DFT results

[r²SCAN] GaAl₅P₃As₃ (P3m1), biaxial ε_∥ = -2%, (0001) plane: static dielectric constant = 10